First-principles data

| Compound | Symmetry | Theory | Remark | Enthalpy of mixing ΔH_mix from the P-4m2 end members Ca2Pb3Sn3 and Ca2Pb3Sb3 [meV per atom] |
|---|---|---|---|---|
| Ca2Pb3Sb2Sn | P-4m2 | r2SCAN | doubtful: it includes the strain energy of another functional's geometry | -3.915 |
| Ca2Pb3SbSn2 | P-4m2 | r2SCAN | doubtful: it includes the strain energy of another functional's geometry | 1.473 |